Computed values

Task: estimate the r2SCAN result for hexagonal RhCoTa [P6₃/mmc].
Answer: ρλ product along the least favorable axis 25.8 ×10⁻¹⁶ Ω m²